Simulation summary

With r2SCAN meta-GGA, we obtain for cubic Hf₂Rh [Fd3̄m, cubic] (r²SCAN geometry) a Sharvin conductance per unit area through the (001) plane of 0.306 ×10¹⁵ S/m², a Sharvin conductance per unit area through the (110) plane of 0.336 ×10¹⁵ S/m² and a Sharvin conductance per unit area through the (111) plane of 0.349 ×10¹⁵ S/m².